Calculated properties

Calculations on diffusion of Al along the Cu(111)–Ti(0001) coincidence boundary (matched at 4:3 surface cells, rotated by 30°, Ti strained by -0.6% and -0.6%) with PBEsol (remark: the same calculation in r2SCAN missed its lab check; an idealized interface; may depend on the cell's width) yield a migration activation energy E<sub>m</sub> of interstitial(cy) Al parallel to [-101] of 1.11 eV and a migration activation energy E<sub>m</sub> of interstitial(cy) Al parallel to [1-21] of 1.11 eV.
Calculations on Co on Ge's site in cristobalite-like GeSe2 (I-42d) (with the pure elements as reservoirs) with rev-vdW-DF2 with HSE06 band edges (remark: not checked against measurements) yield a ΔH<sub>f</sub> (E<sub>F</sub> = E<sub>VBM</sub> + E<sub>g</sub>/2) of 1.23 eV and a most stable charge state with the Fermi level at midgap of 0.00 e.
With G0W0@ωB97X-D3(BJ)//ωB97X-D3(BJ), we obtain for gaseous GeF4(py) (name: tetrafluoro(pyridine)germanium) (remark: not checked against measurements) a binding energy of occupied level 26 counted down from the HOMO, degenerate levels counted once of 36.7 eV.
Calculations on vanadium (V, which isn't a vacancy) on Al's site in rhombohedral LaAlO3 (R-3c) (net spin 0 μB at charge +2 and 1 μB at charge +1) with HSE06 (remark: such values missed their lab check) yield a luminescence band width at 0 K for capture of a hole by the defect with charge +1 of 0.53 eV.